amorphous SiB (atomic ratio Si:B = 57:43, density 2.171 g/cm³) | r2SCAN+rVV10 (remark: a learned potential made the glass; this method failed its lab check; its conductivities tend to be low) | diffuson thermal conductivity (Allen-Feldman) at 300 K 0.717 W/m·K | thermal diffusivity κ/(ρc) at 300 K 0.386 mm²/s